tetragonal BaTiO3 with Sc replacing Ti at the 180° domain wall on (100), epitaxially strained to SrTiO3 (a and b fixed), charge state q = -1, defect at fractional coordinates (0.5, 0.5, 0.5) of the non-polar parent cell, one defect per 65 Å² of wall, planar wall motion by PBEsol on r2SCAN+rVV10 geometries (remark: not checked against measurements; uncorrected for its images' field, which can attract the wall) -> barrier for the wall to step through the defect (easier direction) 0.165 eV, barrier for the wall to step through the defect (harder direction) 0.165 eV, highest overall climb for the wall to pass the defect (easier direction) 0.365 eV, highest overall climb for the wall to pass the defect (harder direction) 0.366 eV
a vacancy of O at the 180° domain wall on (010) in polar orthorhombic (Pca21) HfO2, with the tetragonal pattern kept and the polar layers in register, at +1% biaxial strain across the polar axis, charge 0, defect at (0.25, 0.75, 0.25) of the non-polar parent's cell, 3-fold O site, one defect per 53 Å² of wall, wall moving with oxygen staying in its cation tetrahedron by r2SCAN+rVV10 (remark: not checked against measurements) -> barrier for the wall to step through the defect (easier direction) 0.145 eV, barrier for the wall to step through the defect (harder direction) 0.145 eV, highest overall climb for the wall to pass the defect (easier direction) 0.386 eV, highest overall climb for the wall to pass the defect (harder direction) 0.387 eV, barrier for the same area of wall without the defect 0.315 eV
Y-for-Ga substitution at the (11-20) 180° domain wall of wurtzite-structure GaN, a-plane (armchair) inversion domain boundary, q = 0, one defect in every 114 Å² of boundary, no bowing during motion by r2SCAN on r2SCAN+rVV10 geometries (remark: not checked against measurements) -> barrier for the wall to step through the defect (easier direction) 1.997 eV, barrier for the wall to step through the defect (harder direction) 1.997 eV, highest overall climb for the wall to pass the defect (easier direction) 2.380 eV, highest overall climb for the wall to pass the defect (harder direction) 2.381 eV, barrier for the same area of wall without the defect 2.256 eV
Cd-for-Zn substitution at the (21-30) 180° domain wall of wurtzite-structure ZnO, IDB* with kinks 2.5 u.c. apart, migration step = shift of the existing kinks, q = 0, A_wall = 89 Å² per defect by r2SCAN on r2SCAN+rVV10 geometries (remark: not checked against measurements) -> barrier for the wall to step through the defect (easier direction) 0.419 eV, barrier for the wall to step through the defect (harder direction) 0.422 eV, highest overall climb for the wall to pass the defect (easier direction) 0.564 eV, highest overall climb for the wall to pass the defect (harder direction) 0.591 eV, barrier for the same area of wall without the defect 0.486 eV